First-principles data

amorphous InGaZnO4 of low density (5.24 g/cm³), O atom (bonded to 2 In and 2 Zn; 3.52 Å from the defect) at an O vacancy (charge 0; the missing O was bonded to 1 In, 2 Ga and 1 Zn; nearest metals Zn at 1.7 Å, Ga at 1.8 Å, Ga at 1.9 Å, In at 2.5 Å and Zn at 3.7 Å) / HSE06 on r2SCAN geometries (remark: such values missed their lab check; a learned potential made the glass) / ¹⁷O C_Q -3.53 MHz